the reaction CHNH2* → CHNH* + H* on N/Ti-terminated TiN(100) was studied in rev-vdW-DF2 (remark: this method missed its lab check; the barrier may be too low, as DFT didn't follow the whole path), where its activation barrier from the adsorbed reactant equals 1.05 eV.
Within DFT-LDA, a stack of two antiparallel PtS$_2$ monolayers slipping from the AbC AcB to the AbC BaC stacking sequence (biaxially strained by +4%, stacking written from the bottom layer up, anion sites capitalized) (remark: not checked against measurements; the LDA lacks long-range dispersion) is found to have an interlayer binding energy of 16.22 meV/Å².
the Nb adatom on Si-terminated C40 NbSi2(10-11) (top atoms shifted to the lowest form found in the cut's own cell) was studied in r2SCAN meta-GGA (remark: this method missed its lab check on pure metals' adatoms; its lowest form is Nb on Si's site plus Si adatom; a lower path may exist; uses lower magnetic states in which it wasn't relaxed; this form of the face wouldn't be stable in equilibrium), where its migration barrier (along [010]) equals 1.34 eV, its activation energy of diffusion, formation plus migration (along [010], stoichiometric crystal at 300 °C) equals 2.41 eV, its migration barrier counted from the lowest metastable state on its path (along [010]) equals 1.29 eV, its saddle-point energy relative to the unreconstructed defect (along [010]) equals 1.19 eV, its migration barrier (across [010]) equals 1.87 eV and its activation energy of diffusion, formation plus migration (across [010], stoichiometric crystal at 300 °C) equals 2.94 eV.
LuPd2Si in Pnma (r2SCAN structure, axes c < b < a) was studied in HSE06 hybrid DFT, where its mean Fermi velocity equals 5.02 ×10⁵ m/s.